Calculated properties

r2SCAN-D4/SMD//B3LYP-D4 run on Si-O bond-breaking step in wet etching of low-k SiCOH (modeled by the Si(OSiH3)2(CH3)-OSiH3 cluster) by HCl in water, 1 M pre-complexed etchant, +3 explicit H2O, direct reaction, no adduct formed (remark: this method missed its lab check; the change with temperature is unreliable) finished: log10 of the Eyring rate per bond in s⁻¹ (80 °C, 1 mol/L of preassociated etchant) = -3.4
LC-ωPBE-D3(BJ)/SMD//B3LYP-D4 run on the aqueous cleavage of the Al-N bond of [Al(OH)3-NH2]⁻ (a cluster model of AlN in an alkali) by HF with H3O⁺, 3 further explicit waters, etchant at 1 mol/L, its parts already together, a path on which the metal first binds the new group (remark: this method missed its lab check; the change with temperature is unreliable; the metal has fewer neighbors than in many solids, so may react far more easily than its film; the metal may hold too few waters; ωB97M-V's barriers on metals are below measured ones) finished: log10 of the Eyring rate per bond in s⁻¹ (80 °C, 1 mol/L of preassociated etchant) = 8.6
LC-ωPBE-D3(BJ)/SMD//B3LYP-D4 run on the aqueous cleavage of the W-O bond of WO2(OH)-OWO2OH (a cluster model of WO3) by H2SO4, 3 further explicit waters, etchant at 1 mol/L, its parts already together, a path on which the metal first binds the new group (remark: this method missed its lab check; the change with temperature is unreliable; a lower path may exist; the metal has fewer neighbors than in many solids, so may react far more easily than its film; the metal may hold too few waters; ωB97M-V's barriers on metals are below measured ones; forms with a further bridge, which can be much lower, were left out) finished: log10 of the Eyring rate per bond in s⁻¹ (80 °C, 1 mol/L of preassociated etchant) = 5.6, log10 of the Eyring rate per bond in s⁻¹ (160 °C, 1 mol/L of preassociated etchant) = 7.0
LC-ωPBE-D3(BJ)/SMD//B3LYP-D4 run on rupture of the Si–N linkage upon HF2⁻ attack on Si(NH2)2F–NHSiH3 (a molecular model of silicon nitride) in aqueous media, no further explicit waters, etchant at 1 mol/L, associative path (remark: this method missed its lab check; the change with temperature is unreliable; probably overstates the barrier, as another protonated group would leave first; with so few waters the separated reactants lie too high, so the etchant seems too reactive; ωB97M-V's Si-N barriers are far below those from measured etch rates) finished: log10 of the Eyring rate per bond in s⁻¹ (80 °C, 1 mol/L of etchant) = 4.2
DLPNO-CCSD(T)/CBS//B3LYP-D4 plus ωB97M-V/SMD solvation run on reaction of SiH(NH2)2-NHSiH3 (H-rich nitride or polysilazane model cluster) with OH⁻ in water to break the Si–N bond, extra explicit waters: 3, etchant: 1 M, mechanism: associative (remark: this method missed its lab check; the change with temperature is unreliable; ωB97M-V's Si-N barriers are far below those from measured etch rates) finished: log10 of the Eyring rate per bond in s⁻¹ (80 °C, 1 mol/L of etchant) = 2.3
LC-ωPBE-D3(BJ)/SMD//B3LYP-D4 run on Hf–N bond scission in Hf(OH)3-NHHf(OH)3 (oxidized Hf nitride surface cluster) by aqueous HF in the presence of H3O⁺, 1 M pre-complexed etchant, +3 explicit H2O, new metal-ligand bond forms first (remark: this method missed its lab check; the change with temperature is unreliable; rough, as its top isn't a saddle; the metal has fewer neighbors than in many solids, so may react far more easily than its film; the metal may hold too few waters; ωB97M-V's barriers on metals are below measured ones; forms with a further bridge, which can be much lower, were left out) finished: log10 of the Eyring rate per bond in s⁻¹ (80 °C, 1 mol/L of preassociated etchant) = 2.6
DLPNO-CCSD(T)/CBS//B3LYP-D4 plus ωB97M-V/SMD solvation run on neutral Ge–Sn bond hydrolysis in GeH3–SnH3 (GeSn cluster model) in water, neat H₂O, direct path not via an adduct, 3 added explicit H₂O (remark: this method missed its lab check; the change with temperature is unreliable) finished: log10 of the Eyring rate per bond in s⁻¹ (80 °C, in pure water) = -10.2, log10 of the Eyring rate per bond in s⁻¹ (160 °C, in pure water) = -7.1
ωB97M-V/C-PCM//B3LYP-D4 run on aqueous cleavage of the Ti-N bond of Ti(NH2)3-NHTi(NH2)3 (a cluster model of a nitrogen-rich nitride of Ti) by HF with H3O⁺, 1 M pre-complexed etchant, +3 explicit H2O, new metal-ligand bond forms first (remark: this method missed its lab check; the change with temperature is unreliable; the vibrations don't confirm a saddle; a lower path may exist; the metal has fewer neighbors than in many solids, so may react far more easily than its film; the metal may hold too few waters; ωB97M-V's barriers on metals are below measured ones; forms with a further bridge, which can be much lower, were left out) finished: log10 of the Eyring rate per bond in s⁻¹ (80 °C, 1 mol/L of preassociated etchant) = -5.4
ωB97M-V/C-PCM//B3LYP-D4 run on Si–Si bond oxidation in SiH(SiH3)2-SiH3 (Si cluster model) by aqueous ClO⁻, one-step oxidation pathway at c_etchant = 1 M, model with 3 additional explicit H₂O (remark: this method missed its lab check; the change with temperature is unreliable) finished: log10 of the Eyring rate per bond in s⁻¹ (80 °C, 1 mol/L of etchant) = 3.0
r2SCAN-D4/SMD//B3LYP-D4 run on neutral Si–O bond hydrolysis in Si(OH)F2–OSi(OH)3 (SiO2 cluster model) in water, +3 explicit H2O, pure H2O, associative (remark: this method missed its lab check; the change with temperature is unreliable) finished: log10 of the Eyring rate per bond in s⁻¹ (80 °C, in pure water) = 6.4, log10 of the Eyring rate per bond in s⁻¹ (160 °C, in pure water) = 6.1
r2SCAN-D4/SMD//B3LYP-D4 run on cleavage of the Si–Sn bond by aqueous OH⁻ in the Si(OH)3-SnH3 cluster model of SiGeSn, extra explicit waters: 3, etchant: 1 M, mechanism: associative (remark: this method missed its lab check; the change with temperature is unreliable) finished: log10 of the Eyring rate per bond in s⁻¹ (80 °C, 1 mol/L of etchant) = 4.8
PBE0-D3(BJ)/SMD//B3LYP-D4 run on aqueous cleavage of the In-O bond of In(OH)2(H2O)-OGa(OH)2(H2O) (a cluster model of an oxide of In, Ga, Zn or Sn, such as IGZO or ITO) by HF with H3O⁺, 1 M pre-complexed etchant, +3 explicit H2O, new metal-ligand bond forms first (remark: this method missed its lab check; the change with temperature is unreliable; the metal has fewer neighbors than in many solids, so may react far more easily than its film; the metal may hold too few waters; ωB97M-V's barriers on metals are below measured ones; forms with a further bridge, which can be much lower, were left out) finished: log10 of the Eyring rate per bond in s⁻¹ (80 °C, 1 mol/L of preassociated etchant) = 5.8
LC-ωPBE-D3(BJ)/SMD//B3LYP-D4 run on cleavage of the In–N bond by aqueous HF2⁻ in the In(OH)2(H2O)-NHIn(OH)2(H2O) cluster model of InN, 3 additional explicit water molecules, 1 M etchant, pathway in which the metal first binds the incoming group (remark: this method missed its lab check; the change with temperature is unreliable; the metal has fewer neighbors than in many solids, so may react far more easily than its film; the metal may hold too few waters; ωB97M-V's barriers on metals are below measured ones; forms with a further bridge, which can be much lower, were left out) finished: log10 of the Eyring rate per bond in s⁻¹ (80 °C, 1 mol/L of etchant) = 1.9
PBE0-D3(BJ)/SMD//B3LYP-D4 run on aqueous cleavage of the Hf-N bond of Hf(NH2)3-NHHf(NH2)3 (a cluster model of a nitrogen-rich nitride of Hf) by H2O2 (keeping its O-O bond), 3 additional explicit water molecules, 1 M etchant, pathway in which the metal first binds the incoming group (remark: this method missed its lab check; the change with temperature is unreliable; rough, as its top isn't a saddle; the metal has fewer neighbors than in many solids, so may react far more easily than its film; the metal may hold too few waters; ωB97M-V's barriers on metals are below measured ones; forms with a further bridge, which can be much lower, were left out) finished: log10 of the Eyring rate per bond in s⁻¹ (80 °C, 1 mol/L of etchant) = 6.0
PBE0-D3(BJ)/SMD//B3LYP-D4 run on oxidative attack of H2SO5 on the Si–Ge bond of the SiH2(GeH3)–GeH3 cluster model of SiGe in water, 1 mol dm⁻³ preassociated etchant, 3 further water molecules treated explicitly, oxidation in one elementary step (remark: this method missed its lab check; the change with temperature is unreliable; ωB97M-V's barriers for Ge and SiGe are far above those from measured etch rates) finished: log10 of the Eyring rate per bond in s⁻¹ (80 °C, 1 mol/L of preassociated etchant) = -5.4, log10 of the Eyring rate per bond in s⁻¹ (130 °C, 1 mol/L of preassociated etchant) = -4.2
LC-ωPBE-D3(BJ)/SMD//B3LYP-D4 run on hydrolysis of Si(OH)3–N(CH3)2 (a cluster mimicking SiCN) at the Si–N bond promoted by H3PO4(aq), extra explicit waters: 3, etchant: 1 M, mechanism: associative (remark: this method missed its lab check; the change with temperature is unreliable; ωB97M-V's Si-N barriers are far below those from measured etch rates) finished: log10 of the Eyring rate per bond in s⁻¹ (80 °C, 1 mol/L of etchant) = 7.4, log10 of the Eyring rate per bond in s⁻¹ (160 °C, 1 mol/L of etchant) = 8.5